Calculated properties

Within r2SCAN, Pb4S3Se(100) [Pmmn, no. 59] (slab thickness = 6.3 Å) is found to have a γ_surf of 0.64 J m-2.

Within HSE06, CdZn2S2Se [Cm, no. 8] is found to have a calculated maximum gap around the Fermi energy of 2.301 eV and a calculated energy of the lowest unoccupied state relative to the highest occupied state of 2.301 eV.

Within PBEsol, LaPdSi [P63/mmc, no. 194] is found to have an electronic density of states near the Fermi level (within about 0.4 eV) of 0.792 states/eV per atom.

A Mo_W center in WCrO4 [Cmmm, no. 65] (1 out of 4) was studied in r²SCAN+rVV10 (remark: not the ground state), where its largest on-site spin moment equals 2.618 μB.

LaCuIrGe2(100) [I-4m2, no. 119] (slab thickness = 8.3 Å) was studied in HSE06, where its calculated band gap equals 0.00 eV.

Within HSE06, Th substituting for Ce in CsCeCuS3 [Cmcm] (1 in 6) (remark: doubtful: it includes the strain energy of another functional's geometry) is found to have a substitutional energy of -0.35 eV.

Within r²SCAN+SOC, Sc6Au5Ag(010) [Cmmm, no. 65] (slab thickness = 14.3 Å) is found to have an electronic density of states near the Fermi level (within about 0.2 eV) of 0.801 states/eV per atom.

Within HSE06, a C_i^0 center in Ti3GeN [Cmcm, no. 63] (cell size N_atoms = 30) is found to have an electronic density of states near the Fermi level (within about 0.4 eV) of 0.374 states/eV per atom.